DFT results

HSE predicts that Sn2La4Ca2ON (I4/mmm) has an incompressibility of 70 GPa. GGA-PBEsol predicts that GaLaLi2O4 (I-42m) has an incompressibility of 116 GPa. r²SCANh gives MgSO4 (magnesium sulfate) (Pmn21) (lattice parameters set to CdSO4 values) a calculated energy gap of 6.6 eV. r²SCAN gives Hf5GeN8 (R-3m) (remark: doubtful) a static dielectric constant of 56.